Calculated properties

Within r²SCAN, cubic Dy6 Mn23 (Fm-3m, #225) is found to have a mean Bader basin volume (Dy) of 19.9 Å³ and a mean Bader basin volume (Mn) of 17.1 Å³.
Within r²SCAN, Cu2In2O5 (Pna21) is found to have a mean Bader basin volume (Cu) of 10.6 Å³, a mean Bader basin volume (In) of 11.8 Å³ and a mean Bader basin volume (O) of 12.5 Å³.
BaLaSi (Pnma) was studied in r²SCAN, where its mean Bader basin volume (Ba) equals 31.9 Å³, its mean Bader basin volume (La) equals 28.4 Å³ and its mean Bader basin volume (Si) equals 41.3 Å³.
Within r²SCAN, hexagonal Co2 La1 (P6/mmm, #191) is found to have a mean Bader basin volume (La) of 22.2 Å³ and a mean Bader basin volume (Co) of 18.5 Å³.
monoclinic C12H8N2O4S (C2/c, #15) was studied in r²SCAN+rVV10, where its mean Bader basin volume (C) equals 10.4 Å³, its mean Bader basin volume (H) equals 5.9 Å³, its mean Bader basin volume (O) equals 15.5 Å³, its mean Bader basin volume (N) equals 7.1 Å³ and its mean Bader basin volume (S) equals 25.0 Å³.
Within r²SCAN, orthorhombic C2 Se1 Ti4 (Cmcm, #63) is found to have a mean Bader basin volume (Ti) of 10.0 Å³, a mean Bader basin volume (C) of 14.0 Å³ and a mean Bader basin volume (Se) of 22.5 Å³.
monoclinic Ag4 Au1 (C2/m, #12) was studied in r²SCAN, where its mean Bader basin volume (Ag) equals 16.8 Å³ and its mean Bader basin volume (Au) equals 19.5 Å³.
Within r²SCAN, Nb2Pt9Cu (P4/mmm) is found to have a mean Bader basin volume (Nb) of 11.5 Å³, a mean Bader basin volume (Pt) of 16.6 Å³ and a mean Bader basin volume (Cu) of 10.6 Å³.
Sr2PdAgIn4 (Amm2) was studied in r²SCAN, where its mean Bader basin volume (Sr) equals 20.2 Å³, its mean Bader basin volume (Pd) equals 25.1 Å³, its mean Bader basin volume (Ag) equals 25.0 Å³ and its mean Bader basin volume (In) equals 28.3 Å³.
Within r²SCAN, trigonal C2 Cr3 Ga2 Mo1 (P3m1, #156) is found to have a mean Bader basin volume (Mo) of 13.8 Å³, a mean Bader basin volume (Cr) of 9.8 Å³, a mean Bader basin volume (Ga) of 17.5 Å³ and a mean Bader basin volume (C) of 10.0 Å³.
Within r²SCAN, tetragonal Al16 Rh3 Sc4 (P4/mmm, #123) is found to have a mean Bader basin volume (Sc) of 11.9 Å³, a mean Bader basin volume (Rh) of 35.6 Å³ and a mean Bader basin volume (Al) of 14.8 Å³.
hexagonal Al1 B8 Mg2 Ta1 (P6/mmm, #191) was studied in r²SCAN, where its mean Bader basin volume (Mg) equals 5.0 Å³, its mean Bader basin volume (Ta) equals 11.4 Å³, its mean Bader basin volume (Al) equals 4.0 Å³ and its mean Bader basin volume (B) equals 10.5 Å³.